formula	symmetry	case	theory	remark	result
dissociation equilibrium [Sc(HSO₄)(H₂O)₆]²⁺ ⇄ H⁺ + [Sc(SO₄)(H₂O)₅]⁺ + H₂O in aqueous medium	-	ligand, in any protonation state: sulfate	r2SCAN-D4/SMD//B3LYP-D4 with 12 explicit outer waters	the same calculation in ωB97M-V/SMD missed its lab check; the method's mean absolute error on like measurements is 2.6 log units	−log₁₀ Ka (T = 25 °C) -4.9
indium zinc oxide (amorphous, 5 In per 1 Zn)	-	O atom (bonded to 4 In; 3.55 Å from the defect) (the higher in shift of 2 such) at interstitial H (charge -1; as H on metal; nearest metals In at 1.8 Å, Zn at 1.9 Å, In at 2.8 Å, Zn at 2.9 Å and In at 2.9 Å)	r2SCAN meta-GGA	not checked against measurements; a learned potential made the glass; usually not the lowest form at this charge; without the cell's charged background, about 0.2 eV higher per unit of positive charge; with the core hole its sign may differ	initial-state chemical shift of the O 1s binding energy from its mean in the defect-free film 0.22 eV; initial-state O 1s core-level binding energy shift relative to the same atom in the defect-free structure -0.29 eV
B-Nb2O5	C2/c	Ir on Nb's site	r2SCAN meta-GGA	the spin is unsure	no. of unpaired electrons for defect charge -2 0.0; local magnetic moment on the Ir atom in charge state +3, within its PAW sphere 0.36 Bohr magnetons; local magnetic moment on the Ir atom in charge state +2, within its PAW sphere 0.86 Bohr magnetons; local magnetic moment on the Ir atom in charge state +1, within its PAW sphere 1.37 Bohr magnetons; local magnetic moment on the Ir atom in charge state 0, within its PAW sphere 1.02 Bohr magnetons; local magnetic moment on the Ir atom in charge state -1, within its PAW sphere 0.60 Bohr magnetons
antipolar o-phase (Pbca) of ZrO₂ in which N replaces 3.12% of the host anions and charge-balancing vacancies take up 1.56% of the O sublattice	-	clamped to the polar phase's (111) plane at -2% biaxial strain, in its own lowest orientation, Zr32O61N2 cell	HSE06 on r2SCAN+rVV10 geometries	not checked against measurements	relative energy with respect to the ferroelectric Pca2_1 film -7.1 meV per formula unit
elementary step Al(N(CH₃)₂)3* + RuF₅* → Al(N(CH₃)₂)3F* + RuF₄* on RuAl(110) with mixed Al/Ru termination	-	-	RPBE//rev-vdW-DF2	the barrier may be far too high, as the top wasn't joined to the reactant; no saddle, as the path falls straight to the products; further bonds break past the saddle	peak energy of the proposed reaction pathway with respect to the separately adsorbed reactants 0.36 eV
amorphous In-Ga-Zn oxide (In:Ga:Zn = 2:3:1)	-	O atom (bonded to 1 In and 2 Ga; 3.82 Å from the defect) at an O vacancy holding one H (charge +1; as H on metal; the missing O was bonded to 3 In; nearest metals In at 2.0 Å, In at 2.1 Å, In at 2.4 Å, Ga at 3.1 Å and Zn at 3.3 Å)	r2SCAN meta-GGA	such values missed their lab check; a learned potential made the glass; the sign means little, as η is near 1	C_Q(¹⁷O) -5.42 MHz; asymmetry parameter of the nuclear quadrupole interaction 0.94
an O vacancy in amorphous In-Sn-Zn oxide (In:Sn:Zn = 1:1:1)	-	mean over 3 sites with 2 In + 1 Sn + 1 Zn around the O site	HSE06 hybrid DFT	a learned potential made the glass; not checked against measurements	minimum one-hop energy barrier for vacancy migration, charge +2 0.57 eV
clean monoclinic HfO₂(1̄11) slab	-	surface Hf atom (bonded to 6 O, and to F of the adsorbate; 1.3 Å below the adsorbate-free surface's top heavy atom) beside reacted SiMe3F (split into C3H9Si (on O) and F (on Hf)), coverage 0.76 per nm²	HSE06 ΔSCF on r2SCAN+rVV10 geometries	its lab check passed, but had no case like this; its calibration, in a metal, may not carry over; other products may be lower; less sure for a transition metal in a compound	Hf 4f7/2 binding energy (referenced to the vacuum level of the adsorbate-free surface, calibrated to one measured line) 21.64 eV